Crystal	Symmetry	System	Method	Remark	Result
ZnAlAsSe	No. 160	(11-20) facet, d_slab = 4.0 Å	HSE06	-	⟨d_NN⟩ 2.382 Å; film thickness measured between the outermost atomic centers 2.527 Å; minimum distance between any two atoms 2.367 Å
Pd2AuAg2In2	No. 12	neutral palladium antisite on the gold site (Pd_Au), 28-atom host supercell, chemical potentials taken from the elemental phases	HSE06	doubtful: it includes the strain energy of another functional's geometry	ΔE_f -0.61 eV
TiCo4Pt	No. 216	neutral vacant cobalt site (Va_Co), 24-atom host supercell, chemical potentials taken from the elemental phases	SevenNet-0 (machine-learned potential)	-	ΔE_f 0.77 eV
Zr2AlC	No. 166	neutral vacant zirconium site (Va_Zr), calculated in a cell of 28 atoms	PBEsol+SOC	-	density of states within about 0.4 eV of the Fermi energy 0.523 states/eV per atom
PbCd3Se2Te2	No. 38	(010) facet, d_slab = 5.0 Å	PBEsol	-	theoretical band gap 0.88 eV
Sr2ScPd7P3	No. 119	neutral vacant phosphorus site (Va_P) (4-fold site), calculated in a cell of 26 atoms	HSE06	-	density of states within about 0.4 eV of the Fermi energy 0.325 states/eV per atom
BaCaO2	No. 62	-	HSE06	-	theoretical minimum direct band gap 4.267 eV
AuSnSb	No. 216	neutral native gold interstitial (Au_i), 24-atom host supercell, chemical potentials taken from the elemental phases	PBEsol	-	ΔE_f 0.62 eV
InSb-IV	No. 63	sulfur at the antimony position (S_Sb) (6-fold site), sublattice concentration 1/12	PBEsol	-	cell length a 6.003 Å; unit-cell parameter b 6.139 Å; lattice constant c 17.58 Å; relative change in mean atomic volume -0.887 %
MnVSb2O8	Cmmm	(010) surface, 9.8 Å film	PBEsol	-	density of states within about 0.2 eV of the Fermi energy 0.332 states/eV per atom; spin polarisation near the Fermi level 82.68 %; largest single-site spin moment (m_max) 3.751 μ_B
W4Mo	No. 87	lead at the molybdenum position (Pb_Mo), sublattice concentration 1/5	PBEsol	-	substitution energy 3.23 eV
Pt4Ni5	No. 12	(110) facet, d_slab = 10.0 Å	r2SCAN	-	density of states within about 0.2 eV of the Fermi energy 0.873 states/eV per atom; spin polarisation near the Fermi level -65.52 %; largest single-site spin moment (m_max) 1.092 μ_B